Simulation summary

4H-SiC(0001) surface with every top-layer Si capped by one H, after 12.2 H per nm² are exchanged for I, periodic surface cell, 0.98 nm² in area by r2SCAN+rVV10 (remark: a rebuilt layer, which a real surface needn't reach; from a provisional projection; on the hexagonally stacked one of this polytype's two terraces) → mean I-Si ICOHP for added I bonded to 1 Si -4.48 eV, average I–Si ICOBI of added I atoms coordinated to 1 Si 0.78